DFT results

Al/Rh-terminated RhAl(110) with an adlayer of O atoms, A = 1.01 nm²; rev-vdW-DF2 (remark: the surface itself rearranges; at best metastable in rev-vdW-DF2; lies above a mixture of thinner and denser layers in rev-vdW-DF2; may be far too high, as forms that rebuild the surface were set aside); work function at a coverage of 13.8 per nm² 5.75 eV; mean atoms-in-molecules (Bader) net charge per adsorbate at 13.8 per square nanometre -1.38 e
one In atom on free-standing graphene with a six-atom hole (one ring) whose 6 rim atoms are replaced by O, where it lands, in a periodic sheet of 66 atoms; r2SCAN+rVV10; E_vac − EF on the atom's side 3.05 eV
initially clean Al(111) after adsorption of 4.8 I atoms per nm², cell area 0.83 nm²; r2SCAN+rVV10 (remark: this method missed its lab check on level shifts); E_vac − EF 4.99 eV; work function shift with respect to the unmodified surface 0.80 eV
Cu (Fm-3m), free-standing 1.24 nm thick (111) film, 6 atomic layers; PBEsol on rescaled r2SCAN geometries (remark: this method missed its lab check on elements' work functions); electron work function 4.93 eV
layer of H adatoms on the Mo/N-terminated β-Mo2N(001) surface, A = 1.08 nm²; rev-vdW-DF2; work function at a coverage of 0.9 per nm² 4.16 eV; mean atoms-in-molecules (Bader) net charge per adsorbate at 0.9 per square nanometre -0.43 e; work function at a coverage of 3.7 per nm² 4.18 eV; mean atoms-in-molecules (Bader) net charge per adsorbate at 3.7 per square nanometre -0.44 e; work function at a coverage of 5.6 per nm² 4.20 eV; mean atoms-in-molecules (Bader) net charge per adsorbate at 5.6 per square nanometre -0.44 e
pseudomorphic Pt on monolayer MoS2, 1 monolayer; r2SCAN+rVV10; work function, φ 5.13 eV; shortest distance between the first layer and substrate S atoms 2.21 Å; first-layer Bader charge per atom -0.03 e; absolute Hirshfeld spin moment per atom of the top layer 0.62 μ_B; surface-layer d-band centre with respect to the Fermi level -2.08 eV
initially clean Mo(100) after adsorption of 5.1 Cl atoms per nm², cell area 0.79 nm²; r2SCAN+rVV10 (remark: a rebuilt layer, which a real surface needn't reach; r2SCAN+rVV10's magnetism here may be an artefact; this method missed its lab check on level shifts); E_vac − EF 5.00 eV; work function shift with respect to the unmodified surface 0.85 eV
nitrogen adatom layer on (010)-oriented ScSi with Sc/Si surface termination (axes chosen so that c < a < b), A = 1.16 nm²; rev-vdW-DF2 (remark: the surface itself rearranges; lies above a mixture of thinner and denser layers in rev-vdW-DF2); work function at a coverage of 6.9 per nm² 3.85 eV; mean atoms-in-molecules (Bader) net charge per adsorbate at 6.9 per square nanometre -1.97 e; work function at a coverage of 8.6 per nm² 4.36 eV; mean atoms-in-molecules (Bader) net charge per adsorbate at 8.6 per square nanometre -1.97 e
an adlayer of N(CH3)2 on Si-terminated ZrSi2(021) (axes c < a < b), 0.92 nm² cell; rev-vdW-DF2; work function at a coverage of 4.4 per nm² 3.40 eV; mean atoms-in-molecules (Bader) net charge per adsorbate at 4.4 per square nanometre -0.76 e; work function at a coverage of 5.5 per nm² 3.20 eV; mean atoms-in-molecules (Bader) net charge per adsorbate at 5.5 per square nanometre -0.77 e
Cl-covered cubic TaN(100) at a coverage of 7.8 Cl atoms/nm², starting from the clean surface, cell area 0.77 nm²; rev-vdW-DF2//r2SCAN+rVV10 (remark: r2SCAN+rVV10's magnetism here may be an artefact; the starting surface has a lower form); E_vac − EF 6.01 eV; work function shift with respect to the unmodified surface 2.49 eV
CW (P-6m2), freestanding (11-20) thin film (t = 0.73 nm), number of atomic layers N = 5; RPBE on rescaled r2SCAN geometries (remark: this method missed its lab check on elements' work functions); electron work function 4.52 eV
NiSi (Pnma), isolated [010] nanowire with a diameter of 1 nm, made, Ni11Si11 per period, 22 atoms in total; DFT (r2SCAN) (remark: this method missed its lab check on elements' work functions); electron work function 4.63 eV
Al2Cu (I4/mcm), freestanding (101) thin film (t = 3 nm), slab of 48 atomic layers cleaved to leave Al 0.34 Å above the underlying Cu plane on each face; DFT (r2SCAN) (remark: this method missed its lab check on elements' work functions); electron work function 4.63 eV
OH-covered Co/Si-terminated CoSi2(110), A = 1.21 nm²; rev-vdW-DF2; work function at a coverage of 0.8 per nm² 4.80 eV; mean atoms-in-molecules (Bader) net charge per adsorbate at 0.8 per square nanometre -0.86 e; work function at a coverage of 3.3 per nm² 4.21 eV; mean atoms-in-molecules (Bader) net charge per adsorbate at 3.3 per square nanometre -0.81 e; work function at a coverage of 8.2 per nm² 3.80 eV; mean atoms-in-molecules (Bader) net charge per adsorbate at 8.2 per square nanometre -0.78 e
fully strained (unrelaxed in-plane) epitaxial Mg layer on Hf(0001), 1 ML; r2SCAN+rVV10 (remark: the slab's magnetism may be an artefact); work function, φ 4.33 eV; shortest distance between the first layer and substrate Hf atoms 3.23 Å; absolute Hirshfeld spin moment per atom of the top layer 0.00 μ_B
adlayer of hfac on Ir(211), 1.82 nm² cell, hfac: hexafluoroacetylacetonate; rev-vdW-DF2 (remark: a forced packing, past saturation); work function at a coverage of 3.3 per nm² 6.43 eV; mean atoms-in-molecules (Bader) net charge per adsorbate at 3.3 per square nanometre -0.58 e; work function at a coverage of 3.8 per nm² 7.13 eV; mean atoms-in-molecules (Bader) net charge per adsorbate at 3.8 per square nanometre -0.60 e
Co (P63/mmc), free-standing 0.93 nm diameter [10-10] nanowire, 28 atoms per repeat; DFT-PBEsol (remark: this method missed its lab check on elements' work functions); electron work function 4.47 eV
adlayer of dmap on Al/Ni-terminated NiAl(110), 1.64 nm² cell, dmap: 1-dimethylamino-2-propoxide; rev-vdW-DF2; work function at a coverage of 2.4 per nm² 2.76 eV; mean atoms-in-molecules (Bader) net charge per adsorbate at 2.4 per square nanometre -0.93 e; work function at a coverage of 3.0 per nm² 2.96 eV; mean atoms-in-molecules (Bader) net charge per adsorbate at 3.0 per square nanometre -0.92 e; work function at a coverage of 4.3 per nm² 3.27 eV; mean atoms-in-molecules (Bader) net charge per adsorbate at 4.3 per square nanometre -0.87 e
pseudomorphic Os on Cu(100), 1 monolayer; r2SCAN+rVV10; work function, φ 5.75 eV; shortest distance between the first layer and substrate Cu atoms 2.66 Å; first-layer Bader charge per atom -0.13 e; absolute Hirshfeld spin moment per atom of the top layer 0.00 μ_B; surface-layer d-band centre with respect to the Fermi level -1.89 eV
adsorbed SiH on the (111) surface of platinum, A = 1.29 nm²; rev-vdW-DF2; work function at a coverage of 5.4 per nm² 4.73 eV; mean atoms-in-molecules (Bader) net charge per adsorbate at 5.4 per square nanometre 1.34 e
one Ca atom on free-standing graphene with a Stone-Wales defect, where it lands, in a periodic sheet of 72 atoms; r2SCAN+rVV10; E_vac − EF on the atom's side 3.22 eV
atomic B adlayer on Ru(10-11), A = 0.93 nm²; rev-vdW-DF2 (remark: lies above a mixture of thinner and denser layers in rev-vdW-DF2); work function at a coverage of 9.7 per nm² 5.45 eV; mean atoms-in-molecules (Bader) net charge per adsorbate at 9.7 per square nanometre -0.02 e
free-standing graphene with a divacancy whose 4 rim atoms each carry one H, simulation cell: periodic layer of 74 atoms; r2SCAN+rVV10; work function 4.27 eV
NH2* adlayer on TiSi(210) (Si termination, b < c < a), A = 0.97 nm²; rev-vdW-DF2 (remark: lies above a mixture of thinner and denser layers in rev-vdW-DF2); work function at a coverage of 10.3 per nm² 2.62 eV; mean atoms-in-molecules (Bader) net charge per adsorbate at 10.3 per square nanometre -0.69 e
clean (100) surface of TiN, full inhibitor layer of ethanol (bound by EtOH → C2H5O* + ½ H2), in-plane cell area 1.78 nm², areal density of 6.7 molecules/nm²; r2SCAN+rVV10; work function φ 3.30 eV
AlRu (Pm-3m), freestanding (100) thin film (t = 1.04 nm), 7-atomic-layer slab, Al termination on both surfaces, ordered N overlayer adsorbed on the upper one at a coverage of 5.6 atoms/nm²; DFT (r2SCAN) (remark: this method missed its lab check on elements' work functions); mean work function φ (upper and lower surfaces) 3.57 eV
NiSi2 (Fm-3m), free-standing 0.47 nm diameter [110] nanowire, 5 atoms per repeat, as Ni2Si3; RPBE on rescaled r2SCAN geometries (remark: this method missed its lab check on elements' work functions); electron work function 4.46 eV
fully strained (unrelaxed in-plane) epitaxial Zn layer on V(100), 1 ML; r2SCAN+rVV10 (remark: the slab's magnetism may be an artefact); work function, φ 4.30 eV; shortest distance between the first layer and substrate V atoms 2.64 Å; first-layer Bader charge per atom -0.35 e; absolute Hirshfeld spin moment per atom of the top layer 0.09 μ_B
initially clean W(110) after adsorption of 21.2 H atoms per nm², cell area 0.85 nm²; rev-vdW-DF2//r2SCAN+rVV10 (remark: r2SCAN+rVV10 missed its lab check on level shifts); E_vac − EF 4.92 eV; work function shift with respect to the unmodified surface -0.08 eV
initially clean Ag(100) after adsorption of 9.0 Cl atoms per nm², cell area 1.33 nm²; rev-vdW-DF2//r2SCAN+rVV10 (remark: a rebuilt layer, which a real surface needn't reach; r2SCAN+rVV10 missed its lab check on level shifts); E_vac − EF 5.95 eV; work function shift with respect to the unmodified surface 1.42 eV
PtSi (Pnma), isolated [001] nanowire with a diameter of 0.44 nm, made, Pt3Si3 per period, 6 atoms in total; PBEsol on rescaled r2SCAN geometries (remark: this method missed its lab check on elements' work functions; partly reconstructed from the ideal cut; counted from a Fermi level inside its gap); electron work function 4.52 eV
adsorbed layer of CH3 on Si-terminated MnP-type RhSi(011), indexed with b < a < c, A = 1.58 nm²; rev-vdW-DF2 (remark: the surface itself rearranges; at best metastable in rev-vdW-DF2; a forced packing, past saturation); work function at a coverage of 12.6 per nm² 4.08 eV; mean atoms-in-molecules (Bader) net charge per adsorbate at 12.6 per square nanometre -0.44 e